Calculations on S vacancy in wurtzite CdS (P63mc) with DD-RSH-CAM (remark: further charges may be stable) yield a transition level above valence band (+2/0) of 1.65 eV and a transition level below conduction band (+2/0) of 1.17 eV.